First-principles data

* a-SiO2 (1.4 free OH nm⁻²), etch step (*O)SiF3 + HF(g) + HF(g) → *OH + HF(g) + SiF4(g) (HF breaking the last Si-O back bond, with a second HF as the proton's relay; once the site has reacted with 2 HF), Si site with initial Si-F bond lengths of 1.56, 1.57 and 1.58 Å and Si-O of 1.59 Å, cleavage of the 1.59 Å bond, 1.45 nm² surface cell: HSE06-D3(BJ)//r2SCAN+rVV10 with a ωB97M-V cluster correction (remark: r2SCAN+rVV10 missed its lab check on barriers; a lower path may exist; one patch of a glass that a learned potential made; one site of one small amorphous model; the barrier may be largely the molecule's release from another site; the surface is metastable, as it has a lower form) activation energy Ea with respect to the adsorbed reactant state 1.53 eV, saddle-point energy relative to the separated-reactant asymptote 0.33 eV, reverse barrier from the adsorbed products 1.27 eV
* β-Si3N4(0001) with Cl and NH coverages of 6.0 and 6.0 nm⁻², etch step (*N)SiCl3 + HCl(g) + H2O(g) → *NH + H2O(g) + SiCl4(g) (HCl breaking the last Si-N back bond, with H2O as the proton's relay; once the site has reacted with 2 HCl), lateral cell size: 1.50 nm²: HSE06-D3(BJ)//r2SCAN+rVV10 with a CCSD(T) cluster correction (remark: r2SCAN+rVV10 missed its lab check on barriers; includes the strain of a crowded layer) activation energy Ea with respect to the adsorbed reactant state 1.81 eV, saddle-point energy relative to the separated-reactant asymptote 1.25 eV, reverse barrier from the adsorbed products 2.97 eV, maximum energy increase from any state to any later state along the reaction path, counting desorption 1.81 eV